DFT results

| compound | case | functional | remark | net s spin on the atom (in its PAW sphere) [electrons] | net p spin on the atom (in its PAW sphere) [electrons] | net d spin on the atom (in its PAW sphere) [electrons] |
|---|---|---|---|---|---|---|
| underdense amorphous InGaZnO4 of density 4.75 g/cm³ | In atom (neighbours O at 2.07, 2.08, 2.09 and 2.15 Å; nearest metal Ga at 3.12 Å; 2.27 Å from the defect) at an O vacancy (charge +1; the missing O was bonded to 3 In; nearest metals In at 2.0 Å, In at 2.3 Å, In at 2.4 Å, Ga at 3.3 Å and Ga at 3.7 Å) | LAK on r²SCAN geometries | a learned potential made the glass; this form is never the stable one in HSE06 | 0.018 | 0.021 | 0.011 |